Compound, Symmetry, Case, Method, Remark, Result
molybdenum phosphide, P3m1, "Sn substitutional on Mo, 1 in 18", DFT-r2SCAN, -, density of states N(E) averaged over approximately EF ± 0.4 eV 0.418 states/eV per atom
MgNi₂AsO₆, R3, "Ag substitutional on Ni (site 2 of 2), 1 in 8", DFT-r2SCAN, -, density of states N(E) averaged over approximately EF ± 0.4 eV 0.181 states/eV per atom; spin polarization ratio near the Fermi energy 76.25 %; total magnetic moment per cell 9 μB; highest spin moment of any atom 1.529 μB
Hf₃Co₇Ni₂, C2/m, "Zn substitutional on Ni, 1 in 6", N12, -, density of states N(E) averaged over approximately EF ± 0.4 eV 1.201 states/eV per atom; spin polarization ratio near the Fermi energy -28.07 %; total magnetic moment per cell 15.57 μB; highest spin moment of any atom 0.887 μB
V9Zn2Si16, C2, middle pair, BEEF-vdW, -, density of states N(E) averaged over approximately EF ± 0.4 eV 0.445 states/eV per atom
Hf₂Zr₅TaN₈, P1, -, BEEF-vdW, -, density of states N(E) averaged over approximately EF ± 0.4 eV 0.284 states/eV per atom
HfNbIn, I4mm, "neutral Nb-on-In antisite defect, 27-atom cell", DFT-PBEsol, -, density of states N(E) averaged over approximately EF ± 0.4 eV 0.920 states/eV per atom
Ca₂Mg₅As₃N₂, I4/mmm, "neutral interstitial C atom, 24-atom cell", HSE12s, -, density of states N(E) averaged over approximately EF ± 0.4 eV 0.004 states/eV per atom
YIr₂, P6₃/mmc, "Ta substitutional on Y, 8.33% Ta", DFT-r2SCAN, -, density of states N(E) averaged over approximately EF ± 0.4 eV 0.626 states/eV per atom
Ca₂TaPt₃Si₄, C222, -, DFT-HSE06, -, density of states N(E) averaged over approximately EF ± 0.4 eV 0.306 states/eV per atom
Mg₃Ag₂Ga₉, C2/m, -, HSE12, doubtful, density of states N(E) averaged over approximately EF ± 0.4 eV 0.216 states/eV per atom
Zr₆RuTe₂, P31m, "I substitutional on Te, 1 in 6", r²SCAN+SOC, -, density of states N(E) averaged over approximately EF ± 0.4 eV 0.733 states/eV per atom
VPd₅Au₂, I4/mmm, "neutral vacant vanadium site, 32-atom cell", DFT-r2SCAN, "doubtful: a missing or small moment may come from starting with too little spin, or none", density of states N(E) averaged over approximately EF ± 0.4 eV 0.807 states/eV per atom